r2SCAN run on TiNbWAl (P4mm) finished: elastic modulus c11 = 270 GPa, elastic modulus c12 = 140 GPa, elastic modulus c13 = 120 GPa, elastic modulus c33 = 235 GPa, elastic modulus c44 = 78.4 GPa, elastic modulus c66 = 81.2 GPa
r2SCAN+U run on zinc chromium oxide (ZnCrO3) (No. 15) finished: elastic modulus c46 = 4.4 GPa
r2SCAN run on Mg3Au4Al2 intermetallic (No. 12) finished: elastic modulus c44 = 13.5 GPa, elastic modulus c55 = 16.3 GPa, elastic modulus c66 = 38.0 GPa, elastic modulus c15 = -9.5 GPa, elastic modulus c25 = 11.1 GPa, elastic modulus c35 = -1.7 GPa
r2SCAN run on Ca5Ge2P (I4/mcm) finished: elastic modulus c11 = 103 GPa, elastic modulus c12 = 20.3 GPa, elastic modulus c13 = 24.8 GPa, elastic modulus c33 = 64.5 GPa, elastic modulus c44 = 29.9 GPa, elastic modulus c66 = 42.2 GPa
r2SCAN run on YScPt2Ga4 intermetallic (No. 38) finished: elastic modulus c11 = 159 GPa, elastic modulus c12 = 117 GPa, elastic modulus c13 = 66.7 GPa, elastic modulus c22 = 215 GPa, elastic modulus c23 = 81.6 GPa, elastic modulus c33 = 221 GPa
r2SCAN run on CaCu3S3 (R-3) finished: elastic modulus c11 = 126 GPa, elastic modulus c12 = 59.5 GPa, elastic modulus c13 = 42.1 GPa, elastic modulus c33 = 104 GPa, elastic modulus c44 = 26.3 GPa, elastic modulus c14 = 0.5 GPa
r2SCAN run on Rh3AuZn4 intermetallic (No. 47) finished: elastic modulus c11 = 226 GPa, elastic modulus c12 = 155 GPa, elastic modulus c13 = 151 GPa, elastic modulus c22 = 292 GPa, elastic modulus c23 = 106 GPa, elastic modulus c33 = 287 GPa
r2SCAN run on Pd2Cu2Au5 (P-1) finished: elastic modulus c44 = 33.4 GPa, elastic modulus c55 = 32.8 GPa, elastic modulus c66 = 41.0 GPa, elastic modulus c14 = 2.5 GPa, elastic modulus c15 = -15.8 GPa, elastic modulus c16 = 0.4 GPa